Calculated properties

[DD-PBE0 on HSE06 geometries] baddeleyite (ZrO2), Nb–H defect pair (Nb_Zr–H_i), spin-1/2 center with charge -1 and roughly C1 symmetry: total hydrogen spin population = 0.00 electrons, total niobium spin population = 0.78 electrons, total oxygen spin population = 0.18 electrons, total zirconium spin population = 0.05 electrons
[DD-PBE0 on HSE06 geometries] monoclinic HfO2, Sr–H defect pair (Sr_Hf–H_i), spin-1/2 center with charge 0 and roughly C1 symmetry (remark: this charge is never the stable one): total hydrogen spin population = 0.00 electrons, total hafnium spin population = -0.03 electrons, total oxygen spin population = 1.01 electrons, total strontium spin population = 0.02 electrons
[DD-PBE0 on HSE06 geometries] cubic Y2O3, Si–H defect pair (Si_Y–H_i), S = 1/2 center of charge +1 and roughly C1 symmetry, on the Y site coordinated by 6 O at 2.28 Å on average (remark: this charge is never the stable one): total hydrogen spin population = 0.25 electrons, total oxygen spin population = 0.36 electrons, total silicon spin population = 0.38 electrons, total yttrium spin population = 0.02 electrons
[HSE06] ordered Hf0.5Zr0.5O2 [Pc], Y–H defect pair (Y_Zr–H_i), ferroelectric orthorhombic phase with alternating (001) planes of Hf and Zr, q = -1, S = 1/2, near-C1 symmetry (remark: this charge is never the stable one): total hydrogen spin population = 0.21 electrons, total hafnium spin population = 0.08 electrons, total oxygen spin population = 0.26 electrons, total yttrium spin population = 0.00 electrons, total zirconium spin population = 0.45 electrons